DFT results

formula & system & theory & length of the Hf–F bond that is cleaved in the reaction [Å] & bond order (Mayer) of the Hf–F bond broken on going from reactants to products & length of the H–I bond that is cleaved in the reaction [Å] & bond order (Mayer) of the H–I bond broken on going from reactants to products & Hf–I distance (bond formed in the reaction) [Å] & hafnium-iodine bond order from Mayer analysis for the bond that the reaction forms \\
\hline
post-reactive complex in the gas-phase reaction of HfF3I with HI to give HfF2I2 and HF & spin singlet & ωB97X-D3(BJ) & 2.43 & 0.22 & 2.55 & 0.09 & 2.73 & 0.94 \\